Calculated properties

| crystal | space group | theory | result |
|---|---|---|---|
| LiCrP2S6 | C2/c | r²SCAN+rVV10 | mean spins with what they induce (Cr) 3 μB |
| NaMoCl6 | P42/m | r²SCAN+U+rVV10 | mean spins with what they induce (Mo) 1 μB |